1. calcium lanthanum chromium oxide CaLaCr2O6 [Pc]: r²SCAN maximum local spin moment 2.690 μB
2. cubic perovskite PbVO3, at 12 gigapascals: r²SCAN (remark: doubtful) maximum local spin moment 1.046 μB
3. MoReS3Se [P3m1]: HSE06 maximum local spin moment 0.479 μB
4. cadmium manganese selenide CdMnSe2 [P3m1]: PBEsol (remark: not the ground state) maximum local spin moment 4.298 μB
5. niobium nickel boride Nb3Ni4B7 [Cmcm]: PBE maximum local spin moment 0.000 μB
6. Mg2Mn2AsP [Pnma]: PBE maximum local spin moment 2.740 μB
7. Cr2Ag10Al3 [Immm]: PBE maximum local spin moment 3.580 μB
8. SrCo2As2O8 [P-1]: r²SCAN maximum local spin moment 2.680 μB